{"compound": "PdNi3GeSi3", "space_group": "Pm", "system": "-1% biaxial strain in the (100) plane", "method": "WC", "DOS near EF (about ±0.2 eV) [states/eV per atom]": 0.267}
{"compound": "ordered Zr0.5Ti0.5Sn", "space_group": "Pmn2_1", "system": "-0.75% biaxial strain in the (010) plane", "method": "GGA-PBEsol", "DOS near EF (about ±0.2 eV) [states/eV per atom]": 0.383, "strain energy per atom [meV atom⁻¹]": 0.860, "avg. in-plane stress (+ = tension) [GPa]": -0.890}